Computed values

- Ni2MnGeO6 (Pna21): r2SCAN+U net moment 0.00 μB/atom